Relaxed structures from a DFT study of the reaction SiH3(NiPr2) → SiH3* + NiPr2* (dissociative adsorption) on bare InAs(110)

They can include metastable forms and reference structures, such as a clean host or a free molecule. Learned potentials proposed many of the starting structures, and made any amorphous part.

A slab (As30C6H17In30NSi), relaxed in r2SCAN+rVV10 with the first 24 atoms held:
85
Lattice="12.9027 0 0 0 12.1648 0 0 0 27.5" pbc="T T F"
As 2.15 1.718 6.001
As 6.451 1.719 6
As 10.752 1.718 6.001
As 2.151 7.801 6
As 6.451 7.801 6
As 10.752 7.801 6
In 0 0.429 6.723
In 4.301 0.43 6.723
In 8.601 0.43 6.723
In 0 6.512 6.723
In 4.301 6.512 6.723
In 8.602 6.512 6.723
In 2.15 3.001 8.326
In 6.451 3 8.326
In 10.753 3.001 8.326
In 2.151 9.083 8.326
In 6.451 9.083 8.326
In 10.752 9.083 8.326
As 0 4.536 8.421
As 4.301 4.535 8.42
As 8.602 4.535 8.42
As 0 10.617 8.421
As 4.301 10.618 8.421
As 8.602 10.618 8.421
In 8.597 0.001 10.562
As 2.151 1.547 10.565
As 10.751 1.544 10.553
As 6.448 1.551 10.567
In 0.005 6.083 10.56
In 4.3 6.074 10.566
In 8.596 6.08 10.562
As 2.154 7.634 10.566
As 6.447 7.63 10.561
As 10.752 7.625 10.558
In 0.001 12.16 10.567
In 4.301 12.16 10.566
As 4.309 4.527 12.709
As 8.593 4.536 12.703
As 12.9 4.523 12.691
As 4.303 10.622 12.717
As 8.601 10.629 12.696
As 12.9 10.621 12.716
In 2.154 3.001 12.801
In 6.458 2.981 12.821
In 10.738 2.998 12.78
In 2.149 9.093 12.8
In 6.458 9.093 12.787
In 10.743 9.094 12.78
In 0.003 0.439 14.41
In 4.312 0.433 14.42
In 0.008 6.501 14.374
In 4.296 6.514 14.391
In 8.592 6.515 14.394
In 8.608 0.33 14.528
As 2.156 1.72 15.133
As 6.462 1.71 15.146
As 10.753 1.735 15.089
As 2.144 7.797 15.123
As 6.443 7.807 15.117
As 10.759 7.785 15.095
H 8.652 11.083 16.168
H 11.679 11.011 16.434
H 8.61 8.951 17.239
H 0.175 10.225 17.193
C 12.174 10.808 17.389
Si 8.616 10.395 17.548
H 9.914 1.238 17.763
H 10.934 9.123 17.751
H 12.468 11.762 17.834
H 7.343 10.865 18.139
C 11.213 10.033 18.294
H 8.346 0.893 18.516
N 9.956 10.765 18.527
C 9.415 1.026 18.71
H 9.518 1.904 19.351
H 12.761 8.987 19.364
C 10.016 11.964 19.387
H 11.076 0.011 19.558
C 11.886 9.598 19.591
H 11.201 9.007 20.201
H 12.226 10.451 20.182
H 8.29 11.495 20.6
C 9.354 11.701 20.737
H 9.804 10.842 21.233
H 9.448 0.405 21.391

A slab (As30C6H17In30NSi), relaxed in r2SCAN+rVV10 with the first 24 atoms held:
85
Lattice="12.9027 0 0 0 12.1648 0 0 0 27.5" pbc="T T F"
As 2.15 1.718 6.001
As 6.451 1.719 6
As 10.752 1.718 6.001
As 2.151 7.801 6
As 6.451 7.801 6
As 10.752 7.801 6
In 0 0.429 6.723
In 4.301 0.43 6.723
In 8.601 0.43 6.723
In 0 6.512 6.723
In 4.301 6.512 6.723
In 8.602 6.512 6.723
In 2.15 3.001 8.326
In 6.451 3 8.326
In 10.753 3.001 8.326
In 2.151 9.083 8.326
In 6.451 9.083 8.326
In 10.752 9.083 8.326
As 0 4.536 8.421
As 4.301 4.535 8.42
As 8.602 4.535 8.42
As 0 10.617 8.421
As 4.301 10.618 8.421
As 8.602 10.618 8.421
As 2.149 1.545 10.564
As 6.452 1.541 10.552
As 10.755 1.549 10.567
In -0.001 6.076 10.567
In 4.294 6.083 10.559
In 8.606 6.081 10.561
As 2.146 7.634 10.566
As 6.451 7.626 10.559
As 10.755 7.632 10.562
In -0.001 12.159 10.567
In 4.299 12.158 10.567
In 8.606 12.163 10.565
As 4.3 4.524 12.689
As 8.609 4.528 12.697
As 12.893 4.526 12.707
As 4.305 10.62 12.717
As 8.602 10.632 12.704
As 12.899 10.621 12.718
In 2.145 3.001 12.797
In 6.459 2.997 12.777
In 10.745 2.977 12.82
In 2.151 9.094 12.798
In 6.463 9.093 12.782
In 10.743 9.093 12.791
In 4.294 0.44 14.409
In 12.891 0.433 14.42
In 0.007 6.51 14.39
In 4.29 6.501 14.373
In 8.614 6.504 14.389
In 8.589 0.34 14.533
As 2.142 1.723 15.13
As 6.443 1.742 15.09
As 10.741 1.711 15.149
As 2.155 7.798 15.122
As 6.448 7.776 15.09
As 10.76 7.799 15.116
H 8.508 11.138 16.193
H 5.464 11.03 16.472
H 4.119 10.098 17.159
H 8.645 9.01 17.25
C 4.975 10.731 17.406
Si 8.563 10.45 17.571
H 6.301 9.098 17.688
H 7.038 1.236 17.843
H 4.605 11.629 17.908
H 9.803 10.982 18.181
C 5.978 9.966 18.273
H 8.644 0.971 18.537
N 7.197 10.749 18.538
C 7.577 1.034 18.77
H 4.489 8.795 19.297
H 7.443 1.888 19.437
C 7.077 11.919 19.43
C 5.332 9.439 19.55
H 6.01 12.05 19.631
H 6.05 8.856 20.13
H 4.952 10.245 20.18
H 8.859 11.55 20.6
C 7.784 11.668 20.759
H 7.411 10.761 21.235
H 7.634 0.341 21.442

A slab (As30C6H17In30NSi), relaxed in r2SCAN+rVV10 with the first 24 atoms held:
85
Lattice="12.9027 0 0 0 12.1648 0 0 0 27.5" pbc="T T F"
As 2.15 1.718 6.001
As 6.451 1.719 6
As 10.752 1.718 6.001
As 2.151 7.801 6
As 6.451 7.801 6
As 10.752 7.801 6
In 0 0.429 6.723
In 4.301 0.43 6.723
In 8.601 0.43 6.723
In 0 6.512 6.723
In 4.301 6.512 6.723
In 8.602 6.512 6.723
In 2.15 3.001 8.326
In 6.451 3 8.326
In 10.753 3.001 8.326
In 2.151 9.083 8.326
In 6.451 9.083 8.326
In 10.752 9.083 8.326
As 0 4.536 8.421
As 4.301 4.535 8.42
As 8.602 4.535 8.42
As 0 10.617 8.421
As 4.301 10.618 8.421
As 8.602 10.618 8.421
In 8.602 0.005 10.556
As 2.148 1.547 10.565
As 6.448 1.547 10.558
As 10.754 1.551 10.566
In 0 6.078 10.564
In 4.297 6.079 10.562
In 8.602 6.078 10.563
As 2.149 7.633 10.565
As 6.449 7.627 10.563
As 10.752 7.628 10.561
In 4.299 12.16 10.566
In 12.9 12.16 10.567
As 4.303 4.525 12.698
As 8.602 4.532 12.706
As 12.895 4.533 12.708
As 4.302 10.619 12.715
As 8.598 10.629 12.682
As 12.897 10.62 12.715
In 2.145 3.003 12.799
In 6.458 2.99 12.796
In 10.746 2.99 12.812
In 2.148 9.091 12.798
In 6.458 9.091 12.79
In 10.739 9.093 12.785
In 4.303 0.435 14.409
In 12.894 0.432 14.415
In 0.002 6.518 14.392
In 4.293 6.503 14.385
In 8.597 6.513 14.394
In 8.599 0.334 14.506
As 2.147 1.718 15.128
As 6.453 1.725 15.114
As 10.743 1.716 15.132
As 2.153 7.8 15.124
As 6.441 7.793 15.113
As 10.748 7.804 15.112
H 8.656 11.088 16.085
H 6.184 10.178 17.198
H 8.488 9.089 17.323
Si 9.014 10.463 17.445
H 5.989 11.927 17.424
H 10.487 10.514 17.49
H 8.426 1.684 17.724
C 5.937 10.958 17.926
H 4.906 10.786 18.244
H 10.641 0.607 18.298
H 7.032 1.517 18.796
C 8.121 1.573 18.769
N 8.282 11.254 18.766
C 6.883 10.917 19.125
H 7.082 8.757 19.182
C 10.289 0.456 19.322
H 8.426 2.474 19.306
C 8.774 0.335 19.38
H 10.778 11.737 19.733
C 6.806 9.576 19.849
H 6.564 11.694 19.826
H 10.601 1.327 19.899
H 5.79 9.391 20.202
H 8.488 0.278 20.44
H 7.481 9.563 20.706

A slab (As30C6H17In30NSi), relaxed in r2SCAN+rVV10 with the first 24 atoms held:
85
Lattice="12.9027 0 0 0 12.1648 0 0 0 27.5" pbc="T T F"
As 2.15 1.718 6.001
As 6.451 1.719 6
As 10.752 1.718 6.001
As 2.15 7.801 6
As 6.451 7.801 6
As 10.752 7.801 6
In 0 0.429 6.724
In 4.301 0.43 6.723
In 8.601 0.43 6.723
In 0 6.512 6.722
In 4.301 6.512 6.723
In 8.602 6.512 6.723
In 2.15 3.001 8.326
In 6.451 3 8.326
In 10.753 3.001 8.326
In 2.151 9.083 8.326
In 6.451 9.083 8.326
In 10.752 9.083 8.326
As 0 4.536 8.421
As 4.301 4.535 8.42
As 8.602 4.535 8.42
As 0 10.617 8.421
As 4.301 10.618 8.421
As 8.602 10.618 8.421
In 0.001 0.03 10.542
In 4.305 0.032 10.546
In 8.602 0.032 10.537
As 2.151 7.591 10.546
As 6.455 7.58 10.524
As 10.746 7.588 10.533
As 2.15 1.577 10.571
As 6.459 1.588 10.589
As 10.749 1.584 10.583
In 4.301 6.045 10.579
In 8.603 6.025 10.624
In 12.898 6.048 10.581
As 0.013 10.586 12.624
As 4.299 10.594 12.633
As 8.596 10.575 12.611
As 4.318 4.521 12.749
In 2.159 9.068 12.749
In 6.45 9.059 12.708
In 10.753 9.076 12.717
In 2.142 3.014 12.825
In 10.702 3.014 12.849
As 12.878 4.538 12.76
In 6.504 3.018 12.86
As 8.606 4.639 12.883
In 0.02 0.352 14.343
In 8.597 0.315 14.353
In 4.261 0.357 14.36
In 4.307 6.541 14.394
In 0.006 6.574 14.395
In 8.625 6.551 14.788
As 6.438 1.568 15.103
As 10.754 1.568 15.089
As 2.138 1.663 15.118
As 2.165 7.841 15.11
As 6.395 7.929 15.071
As 10.821 7.965 15.089
H 8.594 3.508 15.749
H 10.72 4.78 15.839
H 6.468 4.492 16.495
Si 7.839 4.083 16.876
C 10.869 4.662 16.914
H 11.928 4.823 17.13
H 10.646 3.622 17.161
N 8.615 5.637 17.263
H 6.859 6.721 17.3
H 8.745 8.352 17.317
H 10.419 6.643 17.557
C 10.033 5.633 17.732
H 7.812 3.125 18.011
C 7.692 6.573 17.994
C 8.31 7.942 18.231
H 7.527 8.626 18.56
H 9.084 7.926 19
H 6.59 5.041 19.101
C 10.209 5.297 19.213
C 7.069 6.007 19.273
H 11.274 5.197 19.427
H 9.727 4.348 19.461
H 6.29 6.696 19.607
H 9.814 6.068 19.871
H 7.782 5.891 20.086

A slab (As30C6H17In30NSi), relaxed in r2SCAN+rVV10 with the first 24 atoms held:
85
Lattice="12.9027 0 0 0 12.1648 0 0 0 27.5" pbc="T T F"
As 2.15 1.718 6.001
As 6.451 1.719 6
As 10.752 1.718 6.001
As 2.151 7.801 6
As 6.451 7.801 6
As 10.752 7.801 6
In 0 0.429 6.723
In 4.301 0.43 6.723
In 8.601 0.43 6.723
In 0 6.512 6.723
In 4.301 6.512 6.723
In 8.602 6.512 6.723
In 2.15 3.001 8.326
In 6.451 3 8.326
In 10.753 3.001 8.326
In 2.151 9.083 8.326
In 6.451 9.083 8.326
In 10.752 9.083 8.326
As 0 4.536 8.421
As 4.301 4.535 8.42
As 8.602 4.535 8.42
As 0 10.617 8.421
As 4.301 10.618 8.421
As 8.602 10.618 8.421
As 2.157 1.505 10.529
As 6.44 1.483 10.505
In 8.596 6.114 10.541
As 10.766 1.522 10.555
In 0 6.095 10.555
In 4.294 6.104 10.552
As 10.756 7.645 10.56
As 2.146 7.657 10.577
As 6.44 7.664 10.58
In 0.007 12.128 10.583
In 4.286 12.097 10.641
In 8.618 12.143 10.569
In 6.439 3.037 12.617
As 8.621 4.505 12.625
In 2.165 2.954 12.733
As 0.025 4.523 12.665
As 4.284 4.53 12.671
As 8.597 10.581 12.71
In 10.777 3.004 12.759
In 2.205 9.098 12.832
In 6.39 9.092 12.85
In 10.769 9.065 12.816
As 0.014 10.614 12.755
As 4.293 10.711 12.896
In 8.754 0.39 14.374
In 12.886 0.463 14.414
In 8.642 6.43 14.356
In 0.023 6.475 14.381
In 4.306 6.468 14.409
As 6.378 1.447 14.738
In 3.938 0.087 15.083
As 10.76 1.787 15.146
As 2.037 1.871 15.102
As 6.501 7.689 15.095
As 10.764 7.74 15.118
As 2.159 7.76 15.134
H 7.852 4.023 15.902
H 5.624 10.117 16.132
Si 6.751 3.114 16.337
H 5.514 3.931 16.474
N 4.19 11.362 16.927
C 5.293 10.429 17.132
H 4.007 8.699 17.341
H 6.852 11.938 17.299
H 1.579 0.051 17.352
H 3.489 1.835 17.588
H 7.113 2.544 17.657
C 6.512 11.045 17.83
H 5.666 8.44 17.915
C 4.847 9.16 17.863
H 7.335 10.325 17.868
H 1.854 10.591 18.001
C 3.572 11.898 18.139
C 2.064 11.651 18.154
C 3.897 1.208 18.387
H 4.977 1.36 18.426
H 4.535 9.377 18.887
H 6.278 11.335 18.858
H 3.992 11.342 18.985
H 1.616 11.971 19.098
H 3.465 1.557 19.329

A slab (As30C6H17In30NSi), relaxed in r2SCAN+rVV10 with the first 24 atoms held:
85
Lattice="12.9027 0 0 0 12.1648 0 0 0 27.5" pbc="T T F"
As 2.15 1.718 6.001
As 6.451 1.719 6
As 10.752 1.718 6.001
As 2.151 7.801 6
As 6.451 7.801 6
As 10.752 7.801 6
In 0 0.429 6.723
In 4.301 0.43 6.723
In 8.601 0.43 6.723
In 0 6.512 6.723
In 4.301 6.512 6.723
In 8.602 6.512 6.723
In 2.15 3.001 8.326
In 6.451 3 8.326
In 10.753 3.001 8.326
In 2.151 9.083 8.326
In 6.451 9.083 8.326
In 10.752 9.083 8.326
As 0 4.536 8.421
As 4.301 4.535 8.42
As 8.602 4.535 8.42
As 0 10.617 8.421
As 4.301 10.618 8.421
As 8.602 10.618 8.421
As 2.156 1.513 10.537
As 6.446 1.486 10.503
In 8.599 6.107 10.548
As 10.767 1.526 10.558
In 4.294 6.103 10.553
In 12.898 6.09 10.556
As 2.141 7.649 10.571
As 10.756 7.645 10.564
As 6.445 7.658 10.58
In 0.007 12.13 10.586
In 4.287 12.109 10.623
In 8.622 12.143 10.569
In 6.434 3.039 12.616
As 8.616 4.508 12.648
In 2.163 2.955 12.75
As 0.021 4.521 12.668
As 4.282 4.535 12.676
As 8.604 10.583 12.711
In 10.773 3.003 12.768
In 2.198 9.09 12.821
In 6.404 9.087 12.847
In 10.779 9.071 12.817
As 0.02 10.626 12.765
As 4.296 10.688 12.843
In 8.757 0.386 14.384
In 12.899 0.469 14.443
In 8.641 6.446 14.369
In 0.025 6.475 14.381
In 4.312 6.474 14.416
As 6.364 1.423 14.718
In 3.928 0.072 14.988
As 2.051 1.881 15.127
As 6.5 7.709 15.112
As 10.771 7.748 15.121
As 2.16 7.763 15.129
As 10.76 1.787 15.155
H 7.826 3.925 16.05
H 5.382 10.002 16.146
Si 6.625 3.088 16.338
H 5.43 3.976 16.296
N 4.005 11.338 16.839
C 5.068 10.385 17.128
H 1.459 10.54 17.162
H 6.622 11.905 17.225
H 2.616 0.555 17.43
H 3.773 8.673 17.47
H 6.755 2.513 17.699
H 7.162 10.276 17.681
C 6.336 10.991 17.753
C 4.635 9.157 17.931
C 3.07 11.814 17.856
H 5.458 8.439 17.967
C 1.892 10.863 18.113
H 2.189 9.968 18.66
H 1.118 11.371 18.695
H 6.201 11.24 18.806
H 4.507 0.82 18.99
H 4.379 9.416 18.96
C 3.709 0.099 19.172
H 4.125 11.427 19.734
H 2.955 0.574 19.804

A slab (As30C6H17In30NSi), relaxed in r2SCAN+rVV10 with the first 24 atoms held:
85
Lattice="12.9027 0 0 0 12.1648 0 0 0 27.5" pbc="T T F"
As 2.15 1.718 6.001
As 6.451 1.719 6
As 10.752 1.718 6.001
As 2.151 7.801 6
As 6.451 7.801 6
As 10.752 7.801 6
In 0 0.429 6.723
In 4.301 0.43 6.723
In 8.601 0.43 6.723
In 0 6.512 6.723
In 4.301 6.512 6.723
In 8.602 6.512 6.723
In 2.15 3.001 8.326
In 6.451 3 8.326
In 10.753 3.001 8.326
In 2.151 9.083 8.326
In 6.451 9.083 8.326
In 10.752 9.083 8.326
As 0 4.536 8.421
As 4.301 4.535 8.42
As 8.602 4.535 8.42
As 0 10.617 8.421
As 4.301 10.618 8.421
As 8.602 10.618 8.421
As 2.151 1.509 10.54
As 6.434 1.464 10.485
In 4.289 6.122 10.536
In 8.612 6.124 10.535
As 10.759 1.516 10.555
In 0.008 6.085 10.562
As 2.141 7.666 10.578
As 6.448 7.665 10.584
As 10.77 7.653 10.569
In 0.005 12.124 10.59
In 4.268 12.088 10.646
In 8.617 12.134 10.575
In 6.438 3.082 12.534
As 4.266 4.527 12.632
As 8.626 4.527 12.626
As 0.027 4.486 12.659
As 8.58 10.589 12.729
In 2.176 2.92 12.777
In 10.767 2.993 12.759
In 2.201 9.097 12.842
In 10.759 9.077 12.829
As 0.014 10.619 12.773
In 6.364 9.096 12.853
As 4.288 10.724 12.911
In 8.787 0.386 14.408
In 0.048 0.465 14.444
In 4.287 6.438 14.386
In 12.877 6.444 14.357
In 8.59 6.452 14.369
As 6.439 1.56 14.693
In 4.136 0.124 15.143
As 2.123 7.695 15.105
As 6.44 7.703 15.112
As 10.739 7.731 15.12
As 2.129 1.829 15.156
As 10.802 1.787 15.153
H 7.895 4.121 15.912
H 6.93 10.702 15.968
Si 6.7 3.291 16.241
H 5.501 4.172 16.159
H 2.24 10.524 16.251
H 4.262 8.896 16.855
C 7.013 10.814 17.053
N 4.607 11.616 17.067
H 6.288 0.621 17.183
C 2.294 10.867 17.293
H 8.025 11.167 17.297
H 1.942 11.899 17.349
H 6.901 9.816 17.478
H 6.841 2.799 17.633
C 5.967 11.812 17.567
C 3.715 10.75 17.824
C 4.144 9.281 17.87
H 1.613 10.232 17.862
H 3.396 8.671 18.384
H 5.094 9.154 18.388
H 3.685 11.114 18.863
C 6.041 11.937 19.088
H 7.047 0.081 19.378
H 5.335 0.521 19.451
H 5.83 10.991 19.592

A slab (As30C6H17In30NSi), relaxed in r2SCAN+rVV10 with the first 24 atoms held:
85
Lattice="12.9027 0 0 0 12.1648 0 0 0 27.5" pbc="T T F"
As 2.15 1.718 6.001
As 6.451 1.719 6
As 10.752 1.718 6.001
As 2.15 7.801 6
As 6.451 7.801 6
As 10.752 7.801 6
In 0 0.429 6.724
In 4.301 0.43 6.723
In 8.601 0.43 6.723
In 0 6.512 6.722
In 4.301 6.512 6.723
In 8.602 6.512 6.723
In 2.15 3.001 8.326
In 6.451 3 8.326
In 10.753 3.001 8.326
In 2.151 9.083 8.326
In 6.451 9.083 8.326
In 10.752 9.083 8.326
As 0 4.536 8.421
As 4.301 4.535 8.42
As 8.602 4.535 8.42
As 0 10.617 8.421
As 4.301 10.618 8.421
As 8.602 10.618 8.421
As 2.157 1.505 10.528
As 6.441 1.483 10.506
In 8.595 6.11 10.544
As 10.767 1.523 10.556
In 4.294 6.104 10.553
In 12.901 6.092 10.557
As 10.754 7.643 10.561
As 2.145 7.654 10.576
As 6.441 7.663 10.579
In 0.006 12.127 10.583
In 4.287 12.098 10.64
In 8.619 12.143 10.57
In 6.433 3.034 12.621
As 8.617 4.5 12.63
In 2.163 2.953 12.731
As 0.024 4.523 12.668
As 4.281 4.531 12.672
As 8.596 10.582 12.711
In 10.777 3.003 12.761
In 2.205 9.096 12.83
In 6.391 9.091 12.847
In 10.768 9.066 12.815
As 0.014 10.612 12.754
As 4.293 10.708 12.891
In 8.751 0.389 14.379
In 12.885 0.462 14.413
In 8.644 6.431 14.354
In 0.026 6.477 14.384
In 4.307 6.47 14.41
As 6.37 1.439 14.742
In 3.934 0.073 15.08
As 10.76 1.785 15.148
As 2.04 1.867 15.097
As 6.504 7.69 15.092
As 10.765 7.741 15.118
As 2.161 7.763 15.136
H 7.842 4.005 15.933
H 5.647 10.129 16.143
Si 6.72 3.11 16.341
H 5.488 3.941 16.44
N 4.151 11.314 16.916
C 5.29 10.429 17.138
H 1.536 0 17.287
H 4.077 8.643 17.328
H 6.783 12 17.336
H 3.427 1.785 17.609
H 7.037 2.542 17.674
H 5.734 8.46 17.936
C 4.885 9.143 17.865
H 7.327 10.405 17.896
H 1.792 10.535 17.929
C 6.474 11.089 17.855
C 2 11.593 18.096
C 3.508 11.838 18.122
C 3.826 1.145 18.401
H 4.905 1.299 18.457
H 4.543 9.349 18.881
H 6.218 11.359 18.883
H 3.906 11.268 18.969
H 1.529 11.907 19.031
H 3.381 1.475 19.343
